Computed values

## CoPd2Ni2 (I4mm, no. 107)
DFT-PBE results
calculated band gap: 0.0 eV